First-principles data

Q: What does PBEsol give for a thin film exposing the (010) face of CrMnAs₂ (about 12 Å thick (on the ordered crystal's own axes), with Fe for the outermost Cr)?
A: The total magnetic moment per atom is 0.87 Bohr magnetons per atom.

Task: estimate the PBEsol result for CoCu₂ (space group I4/mmm).
Answer: total magnetic moment per atom 0.53 Bohr magnetons per atom